Crystal	Space group	System	Method	D(E) averaged from about 0.2 eV below to about 0.2 eV above E_F [states/eV per atom]
Ir3Rh5	P4/mmm	(110) surface, 7.6 Å film	HISS	0.944
orthorhombic In₅TaTi₆(0 1 0)	Cmmm	13.1 Å thick	r2SCAN	1.052
1T-niobium ditelluride	-	2D sheet, thickness 1 layer	rVV10	0.791
monoclinic Ir₃Zn₇(1 1 0)	C2/m	14.7 Å thick	HSE06	0.216